{"compound": "(11-20) B4P2AsSb surface", "space_group": "No. 160", "system": "d_slab = 8.4 Å", "method": "HISS", "theoretical band gap [eV]": 1.22}
{"compound": "FeIr2Pt", "system": "(100) film, about 8 Å thick, with Ru for the outermost Fe", "method": "DFT-r2SCAN", "remark": "doubtful", "theoretical band gap [eV]": 0.00}
{"compound": "(0 0 1) Mg8Rh2Au surface", "space_group": "No. 12", "system": "d_slab = 18.5 Å", "method": "r2SCAN+SOC", "theoretical band gap [eV]": 0.00}
{"compound": "TiMo3", "system": "(010) film, about 9 Å thick ({110} on the underlying cubic axes), with Nb for the outermost Ti", "method": "HSE12s+SOC", "theoretical band gap [eV]": 0.00}
{"compound": "(0 0 1) YZn2Sn2 surface", "space_group": "No. 63", "system": "d_slab = 4.3 Å", "method": "optPBE-vdW", "theoretical band gap [eV]": 0.00}
{"compound": "In2Au2Sn", "space_group": "No. 164", "method": "DFT (LDA)", "theoretical band gap [eV]": 0.00}
{"compound": "CrPd2O6", "space_group": "No. 12", "system": "2D form, 2-layer stack", "method": "PBEsol+DMFT", "theoretical band gap [eV]": 0.00}
{"compound": "MgZrN2", "space_group": "Pnma", "system": "(001) surface, 11.1 Å film", "method": "DFT-HSE06", "theoretical band gap [eV]": 2.51}
{"compound": "(1 0 0) ordered InP0.25As0.5Sb0.25 surface", "space_group": "No. 121", "system": "d_slab = 6.1 Å", "method": "MS-B86bl", "theoretical band gap [eV]": 0.00}
{"compound": "CaNi4Ga6", "space_group": "No. 187", "method": "HISS", "theoretical band gap [eV]": 0.00}
{"compound": "Ag2TlAlS4", "space_group": "No. 82", "method": "M08-SO", "theoretical band gap [eV]": 3.62}
{"compound": "Co2AgSn4", "space_group": "No. 166", "method": "HISS", "theoretical band gap [eV]": 0.00}
{"compound": "Co", "system": "(0001)-oriented film, approximately 10 Å thick", "method": "DFT-r2SCAN", "theoretical band gap [eV]": 0.00}
{"compound": "(1 1 0) LaYRhCu surface", "space_group": "No. 216", "system": "d_slab = 7.4 Å", "method": "DFT-HSE06", "theoretical band gap [eV]": 0.00}
{"compound": "Cs2SnBr2I2", "space_group": "I4/mmm", "method": "DFT-HSE06", "theoretical band gap [eV]": 1.75}
{"compound": "(0 1 0) CsAu2P surface", "space_group": "No. 63", "system": "d_slab = 14.4 Å", "method": "DFT-HSE06", "theoretical band gap [eV]": 1.68}